At the r2SCAN, of the electrons alone, at long wavelengths level, ordered Ba0.5Sr0.5O [R-3m, rhombohedral] shows a refractive index of 1.934 and a birefringence of 0.002.